DFT results

Q: What does r2SCAN+rVV10 give for a threefold-coordinated Si atom bonded to two Ge and one O close to the interface between a HfO2/SiO2 bilayer and Si0.75Ge0.25(001) epitaxially strained to Si (0.4 Å into the Si0.75Ge0.25 from interface 4, the lower (001) face of Si0.75Ge0.25 against SiO2, total charge 0, reaction: Si-H + H2O → Si-OH + H2) (remark: one path at one site in one model; the products have a lower arrangement; not checked against measurements)?
A: The energy of the final state with respect to the neutral passivated site alone and a free H2O molecule is -0.57 eV.